Calculations on YCdCu (I4mm) with r²SCAN yield a volume of 20.7 Å³ per atom. Calculations on PbCd₃S₂Te₂ (P3m1) (on the lattice of HgCd3S2Te2) with HSE yield a calculated smallest direct gap of 1.462 eV. With GGA-PBEsol, we obtain for CaRuNiGa₂ (I4̄m2) a volume of 17.1 Å³ per atom. Calculations on Rh₃Pt₃Au₂Zn₄ (I4/mmm) (-1.6% uniaxial strain along [001]) with r²SCAN yield a lowest optical phonon at the zone centre (negative if imaginary) of 69.23 cm⁻¹. With HSE, we obtain for AgCuZnSiSe₄ (I4̄) (-1% biaxial strain in the (100) plane) a calculated smallest direct gap of 1.423 eV, an energy relative to the unstrained cell of 0.994 meV/atom and a mean in-plane stress, positive in tension of -0.705 GPa. Calculations on Sr₂CrSbO₆ (C2/m) with HSE yield a magnetic moment of 0.30 μB per atom. With r²SCAN, we obtain for YFeSi (P4/nmm) a lowest optical phonon at the zone centre (negative if imaginary) of 139.7 cm⁻¹. Calculations on LuBrI₂ (P2₁/m) (+0.75% biaxial strain in the (010) plane) with HSE06+D3(BJ) yield a lowest optical phonon at the zone centre (negative if imaginary) of 37.06 cm⁻¹.